Computed values

At the PET-MAD-S 1.6 (machine-learned potential) level, orthorhombic Mg6ZrSc7 [Amm2] (remark: doubtful: the reference from which the result counts may be unsound) shows an alloy formation enthalpy from the I4/mmm parent compounds Mg3Zr4 and Mg3Sc4 of -0.847 meV per atom.